DFT results

La5Ru2Pd in I4/mcm by DFT (r2SCAN) => electrons per atom (filled shells, La 5d) 2.1, band centre from the Fermi level (filled shells, La 5d) -1.90 eV, electrons per atom (filled shells, La 4f) 0.2, band centre from the Fermi level (filled shells, La 4f) -1.61 eV, electrons per atom (filled shells, Ru 4d) 7.4, band centre from the Fermi level (filled shells, Ru 4d) -1.98 eV
K3La2DyTe6 in C2/m by r2SCAN+rVV10 => electrons per atom (filled shells, K 3p) 6.0, band centre from the valence band top (filled shells, K 3p) -13.50 eV, electrons per atom (filled shells, La 5d) 1.8, electrons per atom (filled shells, La 4f) 0.2, band centre from the valence band top (filled shells, La 4f) -0.80 eV, electrons per atom (filled shells, Dy 5d) 1.8